[r2SCAN] Ti₂Ni₉Pd (P4/mmm, no. 123): E_f = -0.26 eV atom⁻¹
[r2SCAN] La₃Pd₄ (Cmcm, no. 63): interband part of Im ε(ω) at a photon energy of 0.5 eV = 58, interband part of Im ε(ω) at a photon energy of 0.75 eV = 39, interband part of Im ε(ω) at a photon energy of 1 eV = 34, interband part of Im ε(ω) at a photon energy of 1.25 eV = 25, interband part of Im ε(ω) at a photon energy of 1.5 eV = 22, interband part of Im ε(ω) at a photon energy of 2 eV = 13
[r2SCAN] Zr4ON3 (Cmmm): real part of the dielectric function at 633 nm = -19, dielectric loss factor ε″ at 633 nm wavelength = 11
[r2SCAN] Er3Ni6Si2 (Im-3m): CIE L* = 85, CIELAB a* (+ red, − green) = -5, b* (CIELAB color) = 13, CIELAB chroma C* = 14
[r2SCAN] Y₂MgCu₃Ga₄ (P-4m2, no. 115): 4p orbital population per Ga atom (occupied states) = 2.7, centre of gravity of the occupied Ga 4p states with respect to the Fermi energy = -2.60 eV
[r2SCAN+U] MnHfTiO₆ (P4₂nm, no. 102): 3d orbital population per Mn atom (occupied states) = 4.7, occupied Mn 3d band center relative to the valence band maximum = -4.30 eV, 5d orbital population per Hf atom (occupied states) = 1.6, occupied Hf 5d band center relative to the valence band maximum = -3.77 eV, 3d orbital population per Ti atom (occupied states) = 1.8, occupied Ti 3d band center relative to the valence band maximum = -3.62 eV
[r2SCAN shifted to the HSE06 gap] Sr₂ScAlO₅ (Ima2, no. 46): threshold energy for direct absorption of 1 per micrometer = 5.48 eV, calculated absorption onset relative to the band gap = 0.57 eV, threshold energy for direct absorption of 10 per micrometer = 6.47 eV, direct optical absorption coefficient α at λ = 589 nm = 0.00 per μm, theoretical maximum power conversion efficiency of a 0.5 μm thick solar cell from direct absorption = 0.0 %
[r2SCAN+rVV10] TlTcH₂Cl₈ (C2/m, no. 12): Bader volume averaged over Tl sites = 23.9 Å3, Bader volume averaged over Tc sites = 12.2 Å3, Bader volume averaged over H sites = 3.2 Å3, Bader volume averaged over Cl sites = 29.5 Å3